Calculated properties

Ta2W3Sb2 (I4/mmm)
functional: r2SCAN meta-GGA
shear modulus: 39 GPa
E-modulus: 103 GPa

Ge<sub>10</sub>Pb<sub>3</sub>S<sub>3</sub>Te<sub>10</sub> (#146)
functional: r2SCAN+rVV10
shear modulus: 21 GPa
E-modulus: 52 GPa

Lu3YO6 (Ia-3)
functional: r2SCAN meta-GGA
shear modulus: 73 GPa
E-modulus: 189 GPa

DyNiAl<sub>4</sub> intermetallic (#63)
functional: r2SCAN meta-GGA
shear modulus: 67 GPa
E-modulus: 166 GPa

CdMnO<sub>3</sub> (cadmium manganese oxide) (#62)
functional: r2SCAN+U
shear modulus: 104 GPa
E-modulus: 265 GPa

Al<sub>4</sub>Si (aluminum silicide) (#166)
functional: r2SCAN meta-GGA
shear modulus: 35 GPa
E-modulus: 94 GPa

PmPt2B2C (P4/mmm)
functional: r2SCAN meta-GGA
shear modulus: 94 GPa
E-modulus: 246 GPa

AlSiCN (P3m1)
functional: DFT (PBEsol)
shear modulus: 142 GPa
E-modulus: 348 GPa